First-principles data

crystal & space group & theory & d(log moment)/d(log volume) & bulk modulus of elasticity [GPa] \\
\hline
Ti2Co5GaB2 & P4/mbm & r²SCAN & 3.97 & 227 \\
CrRh2Pt & P4/mmm & r²SCAN & 1.15 & 231 \\
V2CoIr2CuAl2 & P-4m2 & r²SCAN & 0.06 & 221 \\
Ba3Ti2VO9 & C2/m & r²SCAN+U & 0.88 & 155 \\